Relaxed structures from a DFT study of interstitial H in amorphous In-Al-Zn oxide (In:Al:Zn = 3:1:2)

They can include metastable forms and reference structures, such as a clean host or a free molecule. Learned potentials proposed many of the starting structures, and made any amorphous part.

A periodic cell (Al11HIn33O88Zn22, charge -1), relaxed in HSE06:
155
Lattice="12.4592 0 0 0 12.4592 0 0 0 12.4592" pbc="T T T"
In 5.877 10.626 0.049
O 7.648 12.097 0.032
Zn 12.161 9.829 0.15
Zn 8.918 10.379 0.116
O 4.817 12.439 0.304
In 4.549 3.631 0.405
O 1.769 10.73 0.403
Zn 11.92 12.402 0.606
Al 0.472 4.902 0.845
O 11.232 5.35 0.844
Zn 8.77 0.933 0.955
O 5.899 2.089 0.987
O 0.349 3.138 1.14
O 11.46 8.367 1.263
O 8.409 4.009 1.406
O 1.382 6.139 1.643
O 8.601 6.967 1.587
O 2.921 8.88 1.675
O 1.893 0.679 1.836
O 10.527 0.816 1.751
O 5.286 5.726 1.844
In 3.385 6.878 1.786
Al 5.698 0.526 1.909
Zn 2.114 2.576 1.882
O 3.344 3.982 1.978
O 12.116 11.003 1.989
O 9.024 10.218 2.119
O 5.922 11.166 2.22
Zn 7.138 2.934 2.281
In 9.876 5.127 2.418
Zn 0.177 7.343 2.467
In 1.546 10.253 2.546
O 7.525 1.007 2.693
In 9.878 8.403 2.76
In 11.858 2.051 2.904
In 6.958 6.536 2.856
O 6.009 8.318 3.131
O 4.506 0.798 3.205
In 10.468 11.496 3.225
In 7.239 10.006 3.408
O 10.927 6.72 3.482
In 4.48 4.839 3.628
O 10.869 3.666 3.694
O 0.979 8.577 3.699
Zn 4.551 11.283 3.696
Zn 2.492 0.699 3.755
O 1.286 2.346 3.832
O 6.12 3.308 3.817
O 3.56 6.817 3.882
O 8.418 5.415 3.997
O 2.621 11.17 4.099
O 11.526 0.489 4.348
Al 7.863 0.741 4.435
O 1.276 5.247 4.432
O 10.681 9.761 4.417
O 8.41 8.419 4.535
O 8.518 11.543 4.471
Al 1.813 3.676 4.849
Zn 11.957 5.66 4.768
O 3.552 3.586 4.935
O 5.861 5.81 4.899
Zn 1.949 7.181 4.928
In 4.912 1.996 5.043
In 4.955 8.068 4.961
O 5.594 10.215 4.954
Zn 12.23 8.939 5.178
O 6.348 0.528 5.26
In 7.422 4.017 5.298
O 8.654 2.12 5.367
Zn 10.488 3.256 5.568
O 3.313 0.798 5.746
In 9.084 6.707 5.678
O 3.071 8.727 5.995
In 9.216 9.995 6.032
O 10.633 5.215 6.117
O 0.262 7.269 6.058
In 2.545 10.833 6.238
In 11.902 0.002 6.319
O 0.415 10.456 6.255
O 1.406 3.361 6.522
In 5.994 11.484 6.616
O 5.913 3.253 6.66
O 7.823 5.448 6.796
O 10.023 11.79 6.887
In 5.359 5.346 7.011
O 5.407 7.489 6.954
O 9.854 8.205 7.009
O 11.091 2.068 7.059
O 3.247 5.812 7.216
In 2.428 1.729 7.353
O 7.374 10.083 7.424
O 1.25 0.049 7.452
In 9.146 1.214 7.477
O 4.165 11.197 7.548
In 11.807 6.349 7.646
Al 2.145 4.53 7.715
O 7.199 0.442 7.888
In 3.397 7.843 7.898
Zn 0.164 9.823 8.041
Zn 6.588 8.349 8.24
Zn 6.512 2.452 8.379
O 3.301 3.32 8.362
O 0.567 4.868 8.422
Zn 12.074 3.114 8.464
O 8.49 2.958 8.672
In 8.253 5.218 8.849
O 2.038 9.367 8.795
O 10.228 5.945 8.925
O 12.055 8.144 8.944
O 6.118 4.966 9
In 9.797 8.122 9.23
O 4.829 8.707 9.232
In 7.75 11.337 9.177
O 1.101 2.082 9.315
O 7.846 7.366 9.289
O 12.002 11.142 9.347
O 9.561 0.342 9.646
O 9.352 10.154 9.596
In 4.122 10.683 9.602
In 1.01 0.031 9.658
O 2.208 6.835 9.668
Al 1.135 8.217 9.857
O 5.505 2.006 9.951
Zn 3.733 2.747 10.124
Al 10.483 11.359 10.155
Zn 9.566 2.218 10.259
O 6.046 11.42 10.34
O 2.904 12.167 10.321
O 11.255 3.228 10.381
Zn 10.773 5.109 10.659
Al 5.663 5.199 10.656
O 3.956 4.814 10.96
H 11.919 6.303 10.994
O 8.757 5.085 11.11
Al 2.547 5.896 11.114
Zn 4.787 8.004 11.06
O 9.812 8.031 11.348
In 0.745 2.752 11.35
O 6.073 6.707 11.407
In 6.373 1.016 11.473
O 1.025 8.729 11.509
O 0.514 0.688 11.67
O 1.295 4.797 11.716
O 4.096 9.736 11.657
O 8.374 2.179 11.813
O 6.322 4.076 11.814
In 7.983 7.305 11.846
O 2.978 2.328 11.894
O 10.693 11.077 11.906
O 3.204 7.22 12.12
Al 8.025 3.88 12.164
Zn 11.172 7.089 12.297
O 7.346 9.255 12.295
In 2.692 0.148 12.426
Al 2.56 9.148 12.42

A periodic cell (Al11HIn33O88Zn22, charge +1), relaxed in r2SCAN:
155
Lattice="12.4592 0 0 0 12.4592 0 0 0 12.4592" pbc="T T T"
In 2.683 0.269 0.02
Zn 9.419 6.438 0.014
Al 2.562 9.264 0.065
Zn 11.972 9.646 0.095
In 5.772 10.661 0.091
O 7.632 12.099 0.109
Zn 8.875 10.478 0.223
O 4.816 0.065 0.316
O 11.081 5.421 0.406
In 4.637 3.754 0.492
Al 0.321 4.975 0.631
O 2.042 10.868 0.634
Zn 12.014 12.267 0.613
H 11.322 7.363 0.732
Zn 8.814 0.92 0.978
O 5.931 2.16 1.019
O 0.26 3.24 1.024
O 11.427 8.172 1.263
O 8.495 3.974 1.391
O 1.222 6.082 1.575
O 10.574 0.687 1.732
In 3.279 6.694 1.746
O 2.797 8.716 1.713
O 1.575 0.87 1.843
O 5.404 5.585 1.819
O 8.799 6.806 1.793
Al 5.706 0.58 1.92
Zn 2.043 2.771 1.851
O 12.09 10.755 1.885
O 3.272 4.178 1.953
O 9.061 10.109 2.155
O 5.897 11.203 2.238
Zn 7.201 2.954 2.318
In 9.97 4.97 2.538
Zn 0.262 7.279 2.608
In 1.545 10.189 2.621
O 7.555 1.01 2.681
In 12.018 1.895 2.816
In 7.019 6.449 2.903
In 9.895 8.312 2.922
O 6.098 8.277 3.064
O 4.437 0.851 3.157
In 10.51 11.422 3.206
In 7.241 10.003 3.382
O 11.038 6.588 3.513
Zn 2.446 0.745 3.705
O 10.959 3.494 3.655
In 4.546 4.833 3.656
Zn 4.538 11.326 3.704
O 6.162 3.288 3.842
O 3.599 6.793 3.83
O 0.97 8.54 3.804
O 1.35 2.426 3.85
O 8.517 5.3 4.078
O 2.61 11.221 4.091
O 11.683 0.355 4.296
Al 7.907 0.703 4.408
O 10.725 9.684 4.43
O 1.362 5.292 4.471
O 8.563 11.504 4.452
O 8.429 8.338 4.617
Al 1.869 3.708 4.905
Zn 12.061 5.663 4.906
O 5.953 5.842 4.872
In 4.993 8.065 4.884
O 5.599 10.202 4.917
In 4.917 1.983 5.047
O 3.611 3.621 4.995
Zn 2.036 7.188 4.978
O 6.356 0.496 5.171
In 7.511 3.916 5.344
Zn 12.222 8.859 5.299
O 8.726 2.046 5.364
Zn 10.622 3.185 5.537
In 9.154 6.638 5.741
O 3.335 0.769 5.751
O 3.09 8.731 5.963
In 9.242 9.963 6.035
O 10.726 5.134 6.203
O 0.353 7.228 6.17
In 2.565 10.868 6.242
O 0.429 10.414 6.258
In 11.947 12.419 6.311
O 1.451 3.344 6.569
In 6.003 11.502 6.579
O 5.961 3.219 6.66
O 7.889 5.392 6.84
O 5.417 7.482 6.892
O 10.055 11.751 6.897
O 11.162 2.012 7.039
In 5.431 5.333 6.997
O 10.008 8.171 7.012
O 3.312 5.792 7.253
In 9.176 1.19 7.442
In 2.493 1.675 7.407
O 7.422 10.108 7.373
O 4.205 11.196 7.546
O 1.301 12.438 7.464
O 7.194 0.46 7.849
Al 2.248 4.48 7.753
In 11.941 6.262 7.755
In 3.435 7.86 7.865
Zn 6.584 8.434 8.044
Zn 0.187 9.805 8.032
Zn 6.504 2.44 8.39
Zn 12.172 3.044 8.427
O 3.402 3.271 8.385
O 0.698 4.804 8.546
O 8.537 2.906 8.684
O 2.1 9.481 8.814
In 8.364 5.107 8.863
O 6.213 4.911 8.973
O 7.913 7.413 9.036
O 12.153 8.127 9.028
O 10.377 5.894 9.117
In 9.969 8.095 9.185
O 4.898 8.725 9.204
In 7.75 11.368 9.155
O 1.168 2.01 9.309
O 11.977 11.065 9.364
In 4.128 10.696 9.6
O 9.525 0.254 9.652
O 2.29 6.957 9.67
O 9.279 10.054 9.657
In 1.039 12.394 9.661
Al 1.235 8.352 9.911
O 5.512 1.99 9.958
Zn 3.736 2.706 10.184
Al 10.451 11.274 10.167
Zn 9.586 2.121 10.26
O 11.286 3.098 10.336
O 6.067 11.391 10.37
O 2.951 12.205 10.361
Al 5.644 5.169 10.585
Zn 10.824 4.912 10.781
O 3.934 4.767 10.899
Al 2.516 5.842 11.024
Zn 4.521 7.91 10.973
In 7.594 7.96 11.016
O 8.804 4.986 11.128
O 5.979 6.748 11.229
In 0.748 2.691 11.334
O 9.671 7.894 11.309
In 6.396 1.009 11.477
O 1.106 4.883 11.495
O 1.063 8.909 11.556
O 0.514 0.606 11.65
O 4.079 9.681 11.663
O 8.385 2.121 11.806
O 6.341 4.102 11.774
O 10.645 10.984 11.915
O 2.932 2.395 11.971
O 3.143 7.08 12.132
Al 8.009 3.806 12.168
O 7.303 9.33 12.438

A periodic cell (Al11HIn33O88Zn22, charge +1), relaxed in HSE06:
155
Lattice="12.4592 0 0 0 12.4592 0 0 0 12.4592" pbc="T T T"
Zn 9.358 6.411 0.013
In 2.706 0.356 0.053
Al 2.519 9.453 0.089
Zn 11.923 9.624 0.096
In 5.762 10.692 0.093
Zn 8.837 10.533 0.234
O 7.621 12.14 0.153
O 4.838 0.093 0.312
O 11.049 5.439 0.273
In 4.642 3.752 0.433
Zn 11.909 12.274 0.548
Al 0.234 4.951 0.57
H 11.261 7.341 0.715
O 2.155 11.001 0.782
O 5.923 2.188 1.001
O 0.226 3.233 0.988
Zn 8.757 1.044 1.058
O 11.352 8.155 1.237
O 8.61 3.85 1.358
O 0.996 6.019 1.647
O 2.521 8.675 1.64
O 10.562 0.687 1.745
In 2.953 6.664 1.774
O 8.82 6.745 1.827
O 12.085 10.758 1.848
Al 5.757 0.618 1.931
O 1.626 1.003 1.858
Zn 2.021 2.938 1.881
O 3.302 4.361 1.859
O 5.9 5.085 1.961
O 9.05 10.095 2.157
O 5.889 11.214 2.234
Zn 7.024 3.236 2.281
In 9.945 4.921 2.585
Zn 0.142 7.353 2.615
O 7.51 1.065 2.683
In 1.499 10.225 2.669
In 12.055 1.871 2.801
In 9.842 8.299 2.933
In 7.09 6.447 3.012
O 6.144 8.258 3.064
O 4.467 0.88 3.157
In 10.502 11.422 3.197
In 7.222 10.026 3.362
O 10.987 3.46 3.65
In 4.624 4.848 3.624
O 10.983 6.582 3.552
Zn 2.483 0.806 3.689
O 3.649 6.803 3.711
Zn 4.545 11.379 3.712
O 1.356 2.528 3.825
O 0.946 8.545 3.825
O 6.229 3.236 3.986
O 8.538 5.243 4.144
O 2.607 11.236 4.107
O 11.748 0.31 4.27
Al 7.868 0.716 4.387
O 10.706 9.682 4.415
O 8.547 11.513 4.423
O 1.411 5.37 4.488
O 8.441 8.285 4.632
O 3.639 3.659 4.927
Al 1.905 3.776 4.891
Zn 12.094 5.715 4.918
O 5.923 5.912 4.894
In 5.018 8.052 4.875
O 5.595 10.19 4.897
Zn 2.063 7.226 4.965
In 4.929 2.001 5.085
O 6.337 0.475 5.187
Zn 12.193 8.856 5.321
O 8.742 1.996 5.386
In 7.578 3.84 5.43
Zn 10.699 3.178 5.54
O 3.32 0.821 5.72
In 9.203 6.61 5.763
O 3.111 8.697 5.948
In 9.233 9.947 6.026
O 10.779 5.121 6.214
O 0.341 7.238 6.205
In 2.561 10.836 6.236
O 0.438 10.394 6.276
In 11.959 12.388 6.291
O 1.465 3.389 6.538
In 6.007 11.475 6.569
O 5.961 3.232 6.704
O 7.92 5.381 6.843
O 5.406 7.499 6.904
O 10.073 11.727 6.86
O 11.19 1.98 7.03
In 5.456 5.35 6.994
O 10.008 8.175 7.018
O 3.339 5.794 7.303
In 9.198 1.153 7.416
In 2.44 1.685 7.359
O 7.421 10.103 7.361
O 4.202 11.174 7.524
O 1.305 12.431 7.451
O 7.219 0.429 7.833
Al 2.266 4.477 7.754
In 11.963 6.254 7.783
In 3.454 7.861 7.878
Zn 6.575 8.437 8.056
Zn 0.192 9.781 8.056
O 3.382 3.228 8.347
Zn 6.534 2.392 8.389
Zn 12.169 3.031 8.443
O 8.557 2.889 8.639
O 0.722 4.799 8.552
O 2.103 9.439 8.785
In 8.364 5.092 8.862
O 6.235 4.948 8.957
O 7.904 7.427 9.038
O 10.366 5.891 9.092
O 12.159 8.106 9.08
In 7.76 11.357 9.145
In 9.955 8.076 9.194
O 4.878 8.724 9.245
O 1.165 1.987 9.311
O 11.994 11.077 9.36
O 9.532 0.237 9.62
O 9.296 10.05 9.62
In 4.155 10.696 9.595
In 1.06 12.387 9.667
O 2.333 6.979 9.758
O 5.531 1.946 9.948
Al 1.256 8.358 9.936
Zn 3.776 2.703 10.141
Al 10.457 11.266 10.137
Zn 9.576 2.108 10.23
O 11.285 3.084 10.319
O 6.082 11.376 10.358
O 2.936 12.129 10.402
Al 5.664 5.181 10.563
O 3.962 4.714 10.812
Zn 10.795 4.899 10.758
Al 2.543 5.765 11.024
Zn 4.441 7.879 11.04
In 7.55 7.98 11.001
O 8.776 4.965 11.095
O 5.957 6.757 11.226
In 0.743 2.674 11.325
O 9.608 7.869 11.301
In 6.407 1.019 11.493
O 1.12 4.845 11.495
O 1.087 9.034 11.544
O 0.531 0.601 11.661
O 6.35 4.099 11.739
O 4.067 9.662 11.716
O 8.368 2.109 11.761
O 2.951 2.423 11.944
O 10.627 10.986 11.888
Al 8.015 3.785 12.157
O 3.213 6.855 12.215
O 7.282 9.369 12.397

A periodic cell (Al11HIn33O88Zn22, charge +1), relaxed in r2SCAN:
155
Lattice="12.4592 0 0 0 12.4592 0 0 0 12.4592" pbc="T T T"
In 2.751 0.267 0.038
In 5.914 10.597 0.038
Al 2.555 9.317 0.07
O 7.665 12.108 0.078
Zn 12.075 9.73 0.204
Zn 8.914 10.531 0.209
O 4.875 0.002 0.292
In 4.603 3.724 0.418
O 11.008 5.218 0.363
Zn 10.427 7.037 0.459
Al 0.263 4.893 0.621
O 2.018 10.892 0.645
Zn 11.955 12.357 0.584
Zn 8.751 1.044 1.01
O 5.881 2.144 0.996
O 0.279 3.175 1.03
O 8.532 3.871 1.346
O 11.357 8.371 1.384
O 0.951 6.068 1.633
O 10.547 0.77 1.726
O 8.846 6.883 1.682
O 2.641 8.689 1.694
O 1.77 0.932 1.833
O 3.253 4.362 1.846
In 2.942 6.652 1.774
Al 5.747 0.559 1.907
Zn 2.087 2.842 1.877
O 5.848 5.088 1.891
O 12.122 10.93 1.939
O 9.026 10.203 2.15
O 5.914 11.158 2.197
Zn 7.014 3.163 2.259
In 9.912 4.956 2.485
Zn 0.085 7.388 2.615
O 7.509 1.035 2.659
In 1.515 10.213 2.654
In 12.001 1.95 2.822
In 7.088 6.468 2.85
O 6.096 8.243 3.009
In 9.865 8.421 2.958
O 4.498 0.817 3.168
In 10.486 11.504 3.207
In 7.225 9.999 3.37
In 4.622 4.833 3.607
O 10.905 6.615 3.608
Zn 2.502 0.762 3.689
O 10.973 3.566 3.664
O 3.631 6.77 3.735
Zn 4.565 11.314 3.69
O 1.351 2.476 3.807
O 0.949 8.536 3.832
O 6.206 3.218 3.947
O 8.483 5.287 4.035
O 2.64 11.209 4.089
O 11.659 0.431 4.311
Al 7.863 0.74 4.385
O 1.383 5.34 4.445
O 10.729 9.761 4.446
O 8.546 11.545 4.456
O 8.395 8.377 4.583
O 3.624 3.623 4.903
Al 1.886 3.749 4.867
Zn 12.072 5.668 4.893
O 5.928 5.882 4.891
In 5.032 8.017 4.883
O 5.619 10.167 4.905
Zn 2.049 7.2 4.963
In 4.924 1.971 5.08
O 6.354 0.472 5.218
Zn 12.188 8.848 5.328
O 8.737 2.039 5.367
In 7.545 3.898 5.382
Zn 10.651 3.185 5.542
In 9.218 6.619 5.622
O 3.306 0.776 5.715
O 3.109 8.689 5.939
In 9.202 10.017 5.986
O 10.757 5.124 6.226
O 0.338 7.216 6.196
O 0.452 10.416 6.235
In 2.588 10.846 6.224
In 11.962 12.414 6.304
O 1.453 3.374 6.522
In 6.037 11.442 6.596
O 5.964 3.226 6.685
O 7.945 5.43 6.798
O 5.429 7.499 6.938
O 10.005 8.197 6.87
O 10.078 11.735 6.906
O 11.175 2.004 7.043
In 5.407 5.342 6.973
O 3.291 5.799 7.237
In 9.186 1.166 7.42
In 2.457 1.685 7.361
O 7.443 10.046 7.43
O 4.221 11.149 7.539
O 1.314 12.429 7.463
Al 2.24 4.479 7.735
In 11.952 6.242 7.801
O 7.227 0.409 7.862
In 3.424 7.851 7.874
Zn 0.217 9.831 8.017
Zn 6.564 8.369 8.206
O 3.403 3.26 8.322
Zn 6.518 2.38 8.363
Zn 12.149 3.032 8.445
O 8.538 2.9 8.645
O 0.702 4.768 8.56
In 8.359 5.111 8.815
O 2.091 9.467 8.804
O 6.208 4.982 8.924
In 9.884 8.24 8.939
O 12.102 8.166 9.003
O 10.375 5.921 9.185
O 7.947 7.415 9.194
In 7.779 11.329 9.194
O 1.181 2.009 9.297
O 4.845 8.668 9.268
O 12.018 11.085 9.356
O 9.546 0.238 9.65
In 4.146 10.663 9.611
O 2.215 6.946 9.675
O 9.352 10.07 9.698
In 1.085 12.394 9.667
O 5.492 1.922 9.894
Al 1.193 8.361 9.906
Zn 3.745 2.692 10.116
Zn 9.548 2.087 10.236
Al 10.513 11.298 10.182
O 11.266 3.051 10.336
O 6.076 11.358 10.365
O 2.979 12.166 10.38
Al 5.612 5.137 10.531
H 10.219 6.854 10.631
O 3.902 4.749 10.789
Zn 10.613 4.754 10.874
Al 2.498 5.82 11.001
O 8.641 5.092 11.061
Zn 4.57 7.891 11.075
O 9.975 7.658 11.154
In 0.782 2.681 11.316
O 5.957 6.657 11.315
In 7.821 7.429 11.34
In 6.374 1.018 11.468
O 1.122 4.844 11.534
O 1.073 8.931 11.553
O 0.548 0.617 11.653
O 6.288 4.012 11.676
O 4.12 9.655 11.734
O 8.346 2.156 11.759
O 2.98 2.397 11.925
O 10.702 11.011 11.929
Al 7.968 3.853 12.137
O 3.149 6.978 12.168
O 7.489 9.244 12.232

A periodic cell (Al11HIn33O88Zn22, charge +1), relaxed in HSE06:
155
Lattice="12.4592 0 0 0 12.4592 0 0 0 12.4592" pbc="T T T"
In 2.741 0.35 0.057
Al 2.556 9.462 0.104
In 5.816 10.687 0.09
Zn 12.028 9.684 0.224
O 7.63 12.182 0.165
O 4.872 0.086 0.29
O 11.013 5.286 0.257
Zn 8.877 10.64 0.292
In 4.664 3.809 0.417
Zn 10.21 7.04 0.416
Al 0.225 4.905 0.574
Zn 11.94 12.336 0.572
O 2.228 10.999 0.823
O 5.903 2.205 0.984
O 0.258 3.189 0.985
Zn 8.769 1.123 1.055
O 8.597 3.868 1.325
O 11.263 8.315 1.317
O 2.476 8.646 1.631
O 10.568 0.739 1.742
O 0.926 5.999 1.667
In 2.888 6.637 1.791
Al 5.766 0.624 1.913
O 1.667 0.997 1.855
Zn 2.062 2.914 1.869
O 3.305 4.364 1.854
O 5.896 5.11 1.93
O 8.873 6.841 1.854
O 12.152 10.879 1.91
Zn 7.021 3.256 2.242
O 9.04 10.196 2.197
O 5.901 11.216 2.227
In 9.927 4.96 2.53
Zn 0.061 7.414 2.523
O 7.508 1.081 2.669
In 1.528 10.216 2.7
In 12.063 1.92 2.801
In 7.104 6.483 2.933
In 9.863 8.402 2.997
O 4.48 0.88 3.145
O 6.147 8.279 3.052
In 10.516 11.489 3.212
In 7.227 10.048 3.385
O 10.992 3.517 3.623
In 4.635 4.864 3.609
O 10.949 6.62 3.616
Zn 2.491 0.798 3.687
O 3.653 6.81 3.701
Zn 4.564 11.393 3.718
O 1.375 2.531 3.82
O 0.923 8.521 3.808
O 6.222 3.243 3.947
O 8.518 5.263 4.09
O 2.632 11.23 4.127
O 11.728 0.384 4.296
Al 7.86 0.742 4.374
O 10.734 9.761 4.448
O 1.44 5.366 4.488
O 8.551 11.555 4.46
O 8.432 8.362 4.649
O 3.66 3.679 4.932
Al 1.926 3.773 4.893
Zn 12.12 5.707 4.87
O 5.935 5.913 4.881
Zn 2.059 7.233 4.941
In 5.025 8.052 4.857
O 5.611 10.2 4.909
In 4.932 2.011 5.065
O 6.339 0.491 5.19
Zn 12.197 8.844 5.323
O 8.744 2.021 5.356
In 7.571 3.869 5.379
Zn 10.715 3.182 5.513
O 3.33 0.826 5.706
In 9.259 6.608 5.674
O 3.115 8.702 5.932
In 9.232 9.982 6.011
O 10.816 5.11 6.189
O 0.374 7.238 6.22
In 2.572 10.825 6.249
O 0.444 10.389 6.274
In 11.977 12.384 6.296
O 1.482 3.376 6.538
In 6.028 11.486 6.578
O 5.986 3.232 6.678
O 7.968 5.396 6.789
O 5.392 7.499 6.884
O 10.04 8.186 6.938
O 10.093 11.723 6.898
O 11.204 1.973 7.007
In 5.447 5.348 6.967
O 3.344 5.788 7.322
In 9.198 1.145 7.353
In 2.459 1.666 7.356
O 7.453 10.109 7.381
O 4.221 11.179 7.531
O 1.329 12.409 7.451
O 7.24 0.399 7.836
Al 2.292 4.452 7.756
In 12.008 6.208 7.766
In 3.438 7.86 7.862
Zn 6.555 8.449 8.017
Zn 0.188 9.756 8.046
Zn 6.531 2.341 8.345
O 3.418 3.206 8.331
Zn 12.194 2.995 8.426
O 8.574 2.812 8.589
O 0.757 4.768 8.573
In 8.393 4.987 8.766
O 2.088 9.418 8.767
O 6.254 4.947 8.906
O 10.386 5.871 9.032
O 7.881 7.479 9.021
In 9.931 8.041 9.044
O 12.139 8.094 9.104
O 4.866 8.714 9.234
In 7.816 11.328 9.164
O 1.199 1.955 9.296
O 12.007 11.05 9.368
In 4.199 10.691 9.6
O 9.527 0.15 9.68
O 9.329 9.938 9.745
In 1.084 12.352 9.666
O 2.338 6.991 9.794
O 5.549 1.925 9.925
Al 1.245 8.367 9.95
Zn 3.795 2.685 10.132
Zn 9.58 2.051 10.211
Al 10.491 11.204 10.19
O 11.303 3.018 10.288
O 6.127 11.325 10.361
O 2.956 12.09 10.413
Al 5.673 5.171 10.509
Zn 10.783 4.817 10.744
O 3.969 4.7 10.775
O 8.788 4.88 10.885
Al 2.537 5.734 11.024
H 9.184 6.376 11.009
Zn 4.361 7.84 11.014
In 7.445 8.02 10.961
O 5.91 6.751 11.182
O 9.44 7.34 11.17
In 0.773 2.651 11.307
In 6.428 1.06 11.501
O 1.115 4.817 11.498
O 1.117 9.07 11.554
O 0.567 0.583 11.654
O 8.383 2.144 11.748
O 6.373 4.123 11.71
O 4.117 9.629 11.745
O 2.966 2.417 11.927
O 10.674 10.976 11.94
Al 8.059 3.85 12.104
O 3.209 6.787 12.241
O 7.393 9.386 12.383

A periodic cell (Al11HIn33O88Zn22, charge +1), relaxed in r2SCAN:
155
Lattice="12.4592 0 0 0 12.4592 0 0 0 12.4592" pbc="T T T"
Al 2.577 9.2 0.016
In 5.856 10.624 0.048
In 2.658 0.226 0.067
O 7.665 12.073 0.057
Zn 12.069 9.734 0.173
Zn 8.887 10.381 0.179
O 4.79 0.002 0.306
In 4.489 3.625 0.333
O 11.109 5.319 0.445
Zn 10.489 7.143 0.361
O 1.897 10.812 0.507
Al 0.396 5.01 0.62
Zn 11.928 12.33 0.6
Zn 8.78 0.914 0.982
O 5.87 2.112 0.986
O 0.351 3.276 1.022
O 8.331 4.112 1.408
O 11.459 8.377 1.414
O 1.328 6.15 1.501
O 10.545 0.785 1.733
O 8.854 6.953 1.668
O 2.908 8.834 1.717
O 5.357 5.713 1.805
In 3.395 6.816 1.755
Al 5.665 0.544 1.904
O 1.647 0.867 1.881
O 3.332 4.122 1.938
Zn 2.068 2.76 1.954
O 12.114 10.949 1.978
O 9.044 10.181 2.157
O 5.907 11.178 2.213
Zn 7.125 2.937 2.261
In 9.915 5.042 2.444
Zn 0.251 7.308 2.509
In 1.534 10.21 2.588
O 7.521 1.011 2.671
In 7.06 6.497 2.741
In 11.971 1.959 2.842
In 9.939 8.409 2.97
O 6.134 8.288 3.093
O 4.436 0.812 3.167
In 10.476 11.491 3.229
In 7.254 10.033 3.401
O 11.024 6.608 3.468
O 10.905 3.576 3.619
In 4.552 4.842 3.62
Zn 2.44 0.731 3.737
Zn 4.534 11.277 3.678
O 6.12 3.282 3.809
O 0.99 8.539 3.76
O 1.296 2.449 3.893
O 3.622 6.817 3.855
O 8.465 5.381 4.012
O 2.615 11.19 4.083
O 11.582 0.463 4.337
Al 7.869 0.734 4.41
O 1.343 5.328 4.384
O 10.744 9.771 4.498
O 8.547 11.546 4.481
O 8.451 8.418 4.651
Zn 12.031 5.653 4.828
Al 1.846 3.772 4.899
O 5.93 5.806 4.909
Zn 2.033 7.209 4.935
In 5.048 8.036 4.924
O 5.6 10.198 4.928
In 4.891 1.986 5.041
O 3.583 3.636 4.978
O 6.332 0.507 5.2
In 7.45 3.971 5.288
Zn 12.271 8.892 5.259
O 8.685 2.093 5.351
Zn 10.535 3.203 5.497
O 3.249 0.795 5.691
In 9.096 6.654 5.692
O 3.098 8.716 5.994
O 0.356 7.23 6.128
In 9.24 9.97 6.081
O 10.7 5.16 6.157
In 2.583 10.845 6.222
O 0.455 10.438 6.258
In 11.909 12.423 6.306
O 5.94 3.217 6.645
O 1.407 3.497 6.591
In 6.029 11.476 6.593
O 7.884 5.394 6.826
O 5.456 7.497 6.946
O 10.043 11.762 6.933
O 11.099 2.056 7.032
In 5.436 5.348 7
O 10.002 8.101 7.033
In 2.376 1.721 7.296
O 3.339 5.784 7.339
O 7.425 10.066 7.416
O 1.228 0.039 7.479
In 9.135 1.203 7.455
O 4.189 11.258 7.531
In 11.769 6.397 7.658
Al 2.308 4.468 7.811
O 7.196 0.432 7.868
In 3.446 7.873 7.897
Zn 0.187 9.868 8.043
Zn 6.611 8.382 8.21
Zn 6.48 2.477 8.385
O 3.347 3.166 8.427
Zn 11.96 2.971 8.52
O 0.679 4.87 8.599
O 8.512 2.924 8.698
In 8.328 5.141 8.857
O 2.092 9.541 8.856
O 6.166 4.895 8.965
O 12.122 8.176 8.982
O 10.384 5.881 9.136
O 7.913 7.366 9.22
In 9.903 8.139 9.211
O 4.876 8.781 9.2
In 7.754 11.343 9.19
O 1.046 2.087 9.329
O 12.005 11.107 9.396
H 0.702 5.101 9.549
O 2.216 6.959 9.649
O 9.349 10.118 9.61
In 4.11 10.767 9.591
In 1.026 0.003 9.668
O 9.544 0.306 9.683
Al 1.191 8.377 9.894
O 5.528 1.965 9.955
Zn 3.631 2.149 10.073
Al 10.476 11.326 10.192
Zn 9.527 2.158 10.296
O 3.009 12.447 10.263
O 11.218 3.201 10.402
O 6.052 11.427 10.363
Al 5.565 5.139 10.574
Zn 10.6 4.993 10.92
O 3.869 4.846 10.953
Zn 4.713 8.043 11.002
O 8.625 5.115 11.099
Al 2.548 5.984 11.085
O 5.958 6.694 11.265
O 9.829 7.944 11.299
In 0.719 2.717 11.375
O 1.092 4.981 11.419
In 7.846 7.395 11.426
In 6.41 1.011 11.49
O 1.027 8.837 11.559
O 4.066 9.781 11.622
O 0.511 0.631 11.67
O 6.251 4.057 11.757
O 8.367 2.203 11.864
O 2.901 2.342 11.912
O 10.662 11.015 11.94
O 3.183 7.28 12.116
Al 7.928 3.9 12.174
O 7.344 9.231 12.277
